compound & symmetry & theory & result \\
\hline
MgSnF6 & Fm-3m & LDA & net magnetic moment μ 0.00 μ_B/atom \\
TlAlSe2 & I4/mcm & HSEsol & calculated bandgap 0.85 eV \\
intermetallic LiCaYMg & F$\bar{4}$3m & PBE & cell volume per atom 28.7 Å³/atom \\
I3 Rb1 Si1 & R3m & HSE06 & calculated E$_g$^dir 0.54 eV \\